Calculated properties

## ScInCr2O8 (space group P-3m1, no. 164)
DFT (r2SCAN) results
volume: 15.9 Å³/atom

## Sr2TiMoO6 (space group P4/mmm)
OFR2 results
theoretical band gap: 0.00 eV

## 1T-VSe2, iodine substituting for selenium (I_Se), 1/18 substitution
DFT (LDA) results
density of states within about 0.4 eV of the Fermi level: 0.742 states/eV per atom
spin polarisation near the Fermi level: 4.72 %
net spin moment of the cell: 1.355 μB
largest spin moment on one atom: 0.339 μB

## Ca2AlGeAs (space group P-1), Si substituting for As, 1 in 6
DFT (r2SCAN) results
lattice constant a: 4.246 Å
lattice constant b: 6.634 Å
lattice constant c: 8.780 Å
mean distance from the doped site to its nearest neighbour: 2.474 Å
change in volume per atom: 0.390 %

## Ca2Zn3Ge (110) (space group Pmc21, no. 26), d_slab = 7.6 Å
DFT (LDA) results
density of states within about 0.2 eV of the Fermi level: 0.592 states/eV per atom

## Ba5V5O14 (space group P-3m1, no. 164), sulfur substituting for vanadium (S_V) (site 2 of 3), 1/5 substitution
DFT-PBEsol results
density of states within about 0.4 eV of the Fermi level: 0.277 states/eV per atom
spin polarisation near the Fermi level: 21.23 %
net spin moment of the cell: 3.527 μB
largest spin moment on one atom: 1.329 μB

## BaAu2P4 (space group Fddd, no. 70), tin substituting for phosphorus (SnP), 1/16 substitution
r2SCAN+rVV10 results
theoretical widest gap near the Fermi level: 0.223 eV
theoretical gap between filled and empty levels: 0.000 eV

## GaNbO4 (space group Pnc2, no. 30)
DFT-PBEsol results
remark: doubtful
mean electron effective mass: 1.50 m_e

## ordered BaSe1.5S0.5 (space group P1, no. 1)
MN12-SX results
remark: doubtful: differences from other cells or methods may come from unequal k-meshes, smearings or other settings
theoretical widest gap near the Fermi level: 1.881 eV
theoretical gap between filled and empty levels: 1.881 eV

## Tl2CrF6 (space group P-3m1)
DFT-PBEsol results
volume: 15.5 Å³/atom

## hexagonal BaFeO3
DFT (r2SCAN) results
lattice constant a: 5.625 Å
lattice constant c: 13.66 Å

## CuFeSb (100) (space group P4/nmm, no. 129), d_slab = 3.8 Å
DFT-PBEsol results
density of states within about 0.2 eV of the Fermi level: 0.690 states/eV per atom
spin polarisation near the Fermi level: 2.96 %
largest spin moment on one atom: 2.413 μB

## AlB2-type ZrB2, tungsten substituting for zirconium (WZr), 1/8 substitution
AM05 results
density of states within about 0.4 eV of the Fermi level: 0.179 states/eV per atom

## CaY2O2 (100) (space group I4/mmm, no. 139), d_slab = 3.9 Å
DFT (LDA) results
remark: doubtful: it includes the strain energy of another functional's geometry
surface energy: 0.84 J/m2

## β1-K2UF6 (10-10), d_slab = 11.3 Å
DFT-PBEsol results
net magnetic moment: 0.22 μB/atom

## ordered Hf0.2Zr0.8C (space group I4/mmm, no. 139), neutral antisite zirconium on the hafnium sublattice (ZrHf), 50 atoms per supercell, pure elements as reference
SOGGA results
remark: doubtful: it includes the strain energy of another functional's geometry
formation energy: 0.18 eV

## Ni2Si (space group Pnma)
DFT (r2SCAN) results
density of states within about 0.4 eV of the Fermi level: 0.395 states/eV per atom

## CsMnBiCl6 (space group P312), (11-20) surface, 13.7 Å film
DFT-PBEsol results
theoretical band gap: 2.05 eV

## AuBi2Te (space group R-3m, no. 166), neutral antisite gold on the bismuth sublattice (AuBi), cell size N_atoms = 28
DFT-PBEsol results
remark: doubtful: it relaxed to a cell whose proportions differ from the given one's by over 8%
density of states within about 0.4 eV of the Fermi level: 0.523 states/eV per atom

## ordered Hf0.75Zr0.25Cl2 (space group Cm, no. 8)
DFT (LDA) results
volume: 19.8 Å³/atom

## LuTeH (space group P-6m2, no. 187)
hybrid DFT (HSE06) results
formation energy: -1.21 eV/atom

## Zn3Mo2O9 (space group P21/m, no. 11), phosphorus substituting for oxygen (PO) (site 5 of 7), 1/36 substitution
AM05 results
net spin moment of the cell: 1 μB
largest spin moment on one atom: 0.680 μB

## RhPd5 (010) (space group Cmmm, no. 65), d_slab = 5.8 Å
hybrid DFT (HSE06) results
remark: doubtful: it includes the strain energy of another functional's geometry
surface energy: 1.44 J/m2

## La2Rh3Zn (space group R-3m, no. 166), aluminum substituting for zinc (AlZn), 1/4 substitution
DFT (r2SCAN) results
substitution energy: -0.97 eV